First-principles data

Na2Fe2Se3S (C2) by HSE06 => bandgap calculated with the HSE06 hybrid functional 2.16 eV
CuAl2PN4 (I-4) by HSEsol => calculated minimum direct band gap 4.31 eV, theoretical density 4.36 g/cm^3, energy above the lowest-energy combination of other phases 10 meV/atom
CrZnSbTe (P3m1) by r²SCAN (remark: the magnetic order is undecided) => largest site-resolved magnetic moment 3.41 μ_B, saturation magnetisation μ_0M_s 0.37 T, magnitude of the spin polarisation P at the Fermi energy 62 %, magnetic energy difference ΔE = E_other − E_FM (lowest-energy other order) 2 meV per magnetic atom
Li3Fe2(PO4)3 (R-3) by r2SCAN+U => total magnetic moment per atom 0.00 μB per atom